SrNbNO$_2$(100) surface in I4cm, No. 108, film 5.5 angstroms in thickness by HSE06 => calculated band gap 3.66 eV; vs observed: bulk SrNbNO2 (phase not stated): band gap = 1.8 eV
Zr$_2$AuGe$_2$(100) surface in P4/mbm, No. 127, film 6.8 angstroms in thickness by r²SCAN => calculated band gap 0.00 eV
Hf$_4$NbN$_5$(001) surface in I4/m, No. 87, film 9.0 angstroms in thickness by HSE06 => calculated band gap 0.00 eV
Sc$_3$C(11$\bar{2}$0) surface in R$\bar{3}$m, No. 166, film 6.5 angstroms in thickness by r²SCAN => calculated band gap 0.00 eV
TiTa$_4$Mo$_5$(110) surface in P4/mmm, No. 123, film 9.0 angstroms in thickness by HSE06 => calculated band gap 0.00 eV
zirconium monogermanide(010) surface in Cmcm, No. 63, film 15.1 angstroms in thickness by HSE06 => calculated band gap 0.00 eV; vs observed: bulk ZrGe (Pnma): band gap = 0 eV (metallic, no gap)
ordered Sn$_{0.5}$Ge$_{0.5}$Se$_{0.5}$Te$_{0.5}$(010) surface in R3m, No. 160, film 8.3 angstroms in thickness by HSE06 => calculated band gap 1.00 eV
L12 ScRh$_3$(311) surface, film 4.7 angstroms in thickness by PBEsol => calculated band gap 0.00 eV